Calculated properties

formula; method; work of separation [J/m²]; shortest distance across [Å]; interface dipole [eV]
CuAlSe2(110) [I-42d] on CuBr(110) [F-43m]; r²SCAN+rVV10; 0.74; 2.30; 0.18